First-principles data

compound, symmetry, method, result
ZnZrSi, "P-6m2, #187", DFT-r2SCAN, Zr 4d electron count per atom (filled states) 3.5; E_F-referenced center of mass of the occupied Zr 4d partial DOS -2.44 eV; Zn 3d electron count per atom (filled states) 9.9; E_F-referenced center of mass of the occupied Zn 3d partial DOS -8.32 eV; Si 3p electron count per atom (filled states) 3.5; E_F-referenced center of mass of the occupied Si 3p partial DOS -3.76 eV
ZrHf2C3, "P-3m1, #164", DFT-r2SCAN, bulk modulus K 240 GPa
Ba2ScGeO6, Fm-3m, DFT-r2SCAN, calculated band gap 0.00 eV
BeCu2Br4, "I-42m, #121", DFT-r2SCAN, splitting of the top two valence bands 0.00 eV
PdNi3Ca3O8, "R-3m, #166", r²SCAN+U, "dE_g/dP -15.1 meV/GPa; calculated band gap volume deformation potential 2.14 eV; calculated direct band gap deformation potential ∂E_g,dir/∂ln V 1.88 eV; volume scaling exponent of the magnetic moment -0.01; bulk modulus −V(∂P/∂V) 142 GPa"
GaAuTi, "Immm, #71", DFT-r2SCAN, net magnetization 0.00 μ_B/atom
Ta6C5, "C2/m, #12", DFT-r2SCAN, spectral width of the hyperbolic regime 0.00 eV; mean imaginary part of the interband dielectric function from 800 to 2500 nm 42
Sr2Ge2Sb, "P4/mbm, #127", r²SCAN+rVV10, absorption cross section per unit volume of a small sphere in water from 400 to 700 nm 16 μm²/μm³; absorption cross section per unit volume of a small sphere in water from 700 to 1350 nm 8.0 μm²/μm³
MnHf2, "Fd-3m, #227", DFT-r2SCAN, max. atomic-sphere spin moment m_s 3.04 Bohr magnetons; energy difference E_non-AM − E_AM between the most stable non-altermagnetic and altermagnetic orders -40 meV per magnetic atom
C14H14BrNO4, "P2_1, #4", r²SCAN+rVV10 shifted to the HSE06 gap, n(589 nm) at 5° from c 1.70; index of refraction for b-polarized light (589 nm) 1.73; refractive index at 589 nm for light polarized almost perpendicular to the bc plane 1.75
HoBi2O4Br, P4/mmm, DFT-r2SCAN, Ho 5d electron count per atom (filled states) 1.1; centre of gravity of the occupied Ho 5d states with respect to the top of the valence band -3.10 eV; Bi 6s electron count per atom (filled states) 1.7; centre of gravity of the occupied Bi 6s states with respect to the top of the valence band -8.32 eV; Bi 6p electron count per atom (filled states) 1.4; centre of gravity of the occupied Bi 6p states with respect to the top of the valence band -3.51 eV
MgRhSi2, Cmcm, DFT-r2SCAN, reflectivity for light of wavelength 450 nm 49 %; reflectivity for light of wavelength 550 nm 48 %; reflectivity for light of wavelength 633 nm 46 %; reflectivity for light of wavelength 650 nm 46 %